Simulation summary

GaAlO3 (space group R3c), [0001] axis strained uniaxially by -3%; revPBE+D3 (remark: without LO-TO splitting); highest zone-center phonon 737 cm-1
MgZnO2 (space group R3m), +2.4% biaxial strain in the (0001) plane; PBEsol (remark: without LO-TO splitting); highest zone-center phonon 523 cm-1